* In₇Cs₂Sb (P4̄m2, no. 115): DFT-r2SCAN K_0 28 GPa
* Al₂Hf₅C₃(011̄2) slab (R3̄m, no. 166): DFT-r2SCAN surface energy γ 2.02 J m-2
* hexagonal Y2O2S (P-3m1), temperature: 300: Boltzmann equation in PBEsol isotropic average of κ_ph at T = 300 K from the Peierls-Boltzmann equation at the PBEsol level 15.78 W/mK, lattice thermal conductivity along the least conductive direction at 300 K (BTE, PBEsol) 12.12 W/mK, ratio of highest to lowest directional lattice thermal conductivity at 300 K from the Boltzmann transport equation with PBEsol 1.45, average phonon linewidth-to-frequency ratio at 300 K from the Boltzmann transport equation with PBEsol 1.11 %, ratio of off-diagonal to total phonon thermal conductivity at 300 K in a PBEsol BTE calculation 0.75 %
* beryllium telluride (BeTe) (F4̄3m, no. 216): HSE06, with r2SCAN's spin-orbit correction computed band gap energy E_g of the photodiode material 2.38 eV